First-principles data

Formula  Symmetry  System  Functional  Remark  Result
Fe3Ni2  -  thin (001)-oriented layer, about 13 Å thick ({100} on the underlying tetragonal axes), with Pd for the outermost Ni  PBEsol  -  mean nearest-neighbor separation 2.453 Å; separation of the outermost nuclei along the surface normal 12.28 Å; distance from a substituent to the closest unsubstituted atom of the slab 2.544 Å
Ni2In3  -  thin (0001)-oriented layer, about 10 Å thick  PBE  -  DOS within ~0.2 eV of E_F 0.456 states/eV per atom
C15 HfZn2  -  -  BLYP  doubtful  DOS within ~0.4 eV of E_F 0.915 states/eV per atom
rhombohedral Li2TaNbO6  R3, #146  -  PBE  -  atomic volume 10.8 Å3/atom
trigonal Ga2AlSb3(11-20) slab  P3m1, #156  8.8 Å film  PET-OMat-S+D3(BJ) (machine-learned potential)  -  γ_surf 0.70 J/m²
tetragonal hafnium(IV) silicate  I-4m2, #119  neutral O vacancy, under +1% of biaxial strain in the (001) plane (on the ordered crystal's own axes), 24-atom cell, from the pure elements  MACE-MPA-0 (machine-learned potential)  -  energy of formation 5.74 eV
trigonal InGa3Al2N6  P3m1, #156  neutral H interstitial defect, 36-atom cell, from the pure elements  PBE  -  energy of formation 1.50 eV
MgSiN2  P3m1  (11-20) surface, 10.8 Å film  r²SCAN  -  electron affinity 2.63 eV